Computed values

sublimation 1/2 Ga2(C6H14NO)2(Me)4(s) → GaC8H20NO(g) (C6H14NO has SMILES CC(C)N([O-])C(C)C), molecular crystal, space group P-1, 1 formula unit per primitive cell, hypothetical packing copied from the Al analogue by r2SCAN-D4//rev-vdW-DF2 (remark: the same calculation in rev-vdW-DF2 missed its lab check on differences between like compounds) → static energy of sublimation ΔE_sub, phonons and molecular vibrations excluded 139.2 kJ mol⁻¹, enthalpy of sublimation at 298 K 132.7 kJ mol⁻¹